DFT results

CoRhHfSc (110) surface (F-43m), 11.2 Å slab; HSE06 (remark: doubtful: it includes the strain energy of another functional's geometry); γ_surf 1.93 J/m2
VSiO3, (001) film, about 10 Å thick (on the ordered crystal's own axes), with S for the outermost O; r²SCAN; net spin moment 0.60 μB/atom
In3P2Sb (P3m1), point defect P_i[0], 48 atoms per supercell; rev-vdW-DF2; theoretical HOMO-LUMO energy gap ΔEHL 0.000 eV
Pt8LaCa3 (P1); TASK; density of states within about 0.4 eV of the Fermi energy 0.525 states/eV per atom
Bi2PbTe3Se (Pm); Hartree-Fock (remark: doubtful: it includes the strain energy of another functional's geometry); ΔH_mix relative to PbBi2Te4 (R-3m) and PbBi2Se4 (R-3m) 12.32 meV per atom
GaTi5Si2 (I4/mcm); r²SCAN+D3(BJ)-ATM; density of states within about 0.4 eV of the Fermi energy 1.021 states/eV per atom
Al4InLa5 (P4/mmm); PBEsol; density of states within about 0.4 eV of the Fermi energy 0.594 states/eV per atom
CaCu2GeS4 (I-42m); PET-OMat-S+D3(BJ) (machine-learned potential) (remark: without LO-TO splitting); highest optical phonon frequency at Γ 398 cm-1
NaO2Br (P21/c), point defect O_i[0], 32 atoms per supercell; HSE06; theoretical largest energy gap near the Fermi level 3.663 eV; theoretical HOMO-LUMO energy gap ΔEHL 3.663 eV
Ni6TiGe6 (10-11) surface (P6/mmm), 7.5 Å slab; LDA; net spin moment 0.00 μB/atom
In5P4As (I-4), point defect Vac_In[0] (next to 1 As and 3 P), 30 atoms per supercell; HSE06 (remark: doubtful: the k-mesh, or the interpolation on it, may be too coarse); theoretical largest energy gap near the Fermi level 0.458 eV; net spin magnetic moment per cell 3 Bohr magnetons; largest on-site spin moment 0.291 Bohr magnetons
CdAuCsTe2 (C2/m), point defect I_Te, substituted fraction x = 1/12; PBEsol (remark: doubtful: the cells may differ in a second way, such as a distortion that only some of them made, so their differences needn't come from the stated change); theoretical largest energy gap near the Fermi level 1.299 eV
Al12FeMn (Amm2), point defect Vac_Al[0] (next to 9 Al, 1 Fe and 1 Mn), 28-atom supercell, referenced to the pure elements; HSE06 (remark: doubtful: it includes the strain energy of another functional's geometry); defect formation energy 1.55 eV
Hf2S2SeTe (Pm), freestanding sheet, 2L; HSEsol (remark: doubtful); E_vac − E_VBM 5.46 eV
ZrGe2O6 (P-31m), (10-11) surface, 12.4 Å film; r²SCAN; theoretical minimum direct energy gap 3.822 eV
SnPd2Pt2, (100) thin film, ~9 Å thick ({100} of the parent tetragonal lattice), outermost Pd replaced by Co; PBEsol; mean nearest-neighbour (NN) spacing 2.614 Å; vertical height h between the lowest and highest atoms 7.843 Å; distance from a substituted site to the nearest host atom in the film 2.455 Å